When Mg5 S1 Se3 Te1 [#1] is calculated with DD-RSH-CAM with spin-orbit coupling, the calculated bandgap energy is 4.2 eV.

When Al1 Mg2 Sc1 Te5 [#156] is calculated with r²SCAN+rVV10, the heat of formation is -1.0 eV per atom.

When Ba1 Cu1 F7 In1 [#15] is calculated with r²SCAN, the crystal density is 5.23 g cm⁻³, the energy relative to the most stable decomposition products is 9 meV atom⁻¹ and the cohesive energy (E_coh) is 4.41 eV per atom.

We ran r²SCAN+rVV10 on GdI2 [P2/c] and found that its calculated bandgap energy is 0.0 eV.

We ran DFT (r²SCAN) on Cr1 Li2 O4 V1 [#10] (start: r²SCAN) and found that its r²SCAN bandgap before the G₀W₀ correction is 0.48 eV.

We ran r²SCAN on Na1 O6 Os1 Rb2 [#42] and found that its crystal density is 5.17 g cm⁻³, its energy relative to the most stable decomposition products is 35 meV atom⁻¹ and its cohesive energy (E_coh) is 4.20 eV per atom.

When F6 Na1 Pd1 [#148] is calculated with r²SCAN, the magnetization M is 0.1 Bohr magnetons per atom.

We ran RPBE against the same mixture on Pt2 Si1 Sn1 [#31] (compare: mixture) and found that its E_RPBE(compound) − E_RPBE(competing-phase mixture) is 49 meV atom⁻¹.

We ran PBE on Cs2 Pt1 Te2 [#71] and found that its V/N is 40 Å³ per atom.

We ran r²SCAN+rVV10 on Sr(OH)2·H2O [Pm] and found that its V/N is 9 Å³ per atom.

When Cl3 Y1 [#148] is calculated with DD-r²SCANH with spin-orbit coupling, the offset of the lowest direct gap above the band gap computed with DD-r²SCANH is 0.22 eV.

When Ge1 Lu1 Rh1 [#62] is calculated with PBE, the crystal density is 10.69 g cm⁻³, the energy relative to the most stable decomposition products is -35 meV atom⁻¹, the cohesive energy (E_coh) is 5.50 eV per atom and the total DOS at the Fermi energy is 0.39 per eV per atom.

We ran r²SCAN+rVV10 on Li2 Mn3 Te4 [#121] and found that its calculated direct band gap is 1.90 eV.

We ran r²SCAN+U on Cr1 F6 Rb1 [#148] and found that its heat of formation is -2.6 eV per atom.

We ran r²SCAN+U on Cr2 F6 Rb1 [#22] and found that its heat of formation is -2.9 eV per atom.

When perovskite NaMnF3 is calculated with r²SCAN, the magnetization M is 0.0 Bohr magnetons per atom.

We ran r²SCAN+U on K2 Mn1 O7 V2 [#166] and found that its heat of formation is -2.4 eV per atom.

We ran r²SCAN+U on F7 K2 Mn2 Rb1 [#139] and found that its magnetization M is 0.0 Bohr magnetons per atom.

We ran r²SCAN on Ag2 Mg1 Y1 [#225] (non-spin-polarized) and found that its compression modulus is 71 GPa.

When LiFeH2 [R-3m] is calculated with r²SCAN, the magnetization M is 0.0 Bohr magnetons per atom.

When Ge1 Mn1 O4 [#65] is calculated with r²SCAN+U, the shear modulus is 139 GPa and the E is 352 GPa.

We ran r²SCAN on In1 La3 [#59] and found that its heat of formation is -0.4 eV per atom.

We ran r²SCAN+rVV10 on Li2PtTe [F-43m] and found that its magnetization M is 0.0 Bohr magnetons per atom.

We ran r²SCAN on B1 Co2 Hf1 Mn1 [#127] and found that its max. atomic moment is 3.43 μ_B, its saturation magnetisation μ_0M_s is 0.00 T, its absolute DOS spin polarization at E_F is 0.0 % and its FM stabilisation energy against the most favourable competing order is -21 meV per magnetic atom.